DFT-r2SCAN run on Li4Al3Ge3O12I (P-43n), neutral Al vacancy, Al-rich (remark: ends as another defect, in which one Li atom has moved into the empty site) finished: defect formation enthalpy ΔHf = 11.57 eV
GW (G₀W₀@r2SCAN) run on half-Heusler RuNbSb (No. 216) finished: computed Eg = 0.65 eV